Calculated properties

At the ωB97X-D3(BJ) level, gaseous S(NMe2)2⁺ (doublet, cation of: bis(dimethylamido)sulfur) shows a q_Hirshfeld(S) of 0.33 e, a lowest net charge (Hirshfeld) on an individual dimethylamide ligand of 0.23 e, a max. Hirshfeld charge per NMe₂ ligand of 0.43 e, a Hirshfeld spin on S of 0.39, a Hirshfeld spin population per dimethylamido ligand (lowest value) of 0.05 and a highest dimethylamido-group spin population (Hirshfeld) of 0.55.